Calculated properties

* Mg3Ni2In2 [R-3m], (10-11) surface, 11.5 Å film: hybrid DFT (HSE06) theoretical VBM–CBM gap 0.00 eV
* KPbP [P63mc], (11-20) surface, 4.1 Å film: hybrid DFT (HSE06) electron affinity χ 1.87 eV
* Sc3Te4(0 0 1) slab [C2/m], d_slab = 12.6 Å: PET-MAD-S 1.6 (machine-learned potential) surface energy per unit area 0.96 J m-2
* Mn3NiSn8 [P422]: DFT (r2SCAN) (remark: not the ground state) magnetization M 0.85 Bohr magnetons per atom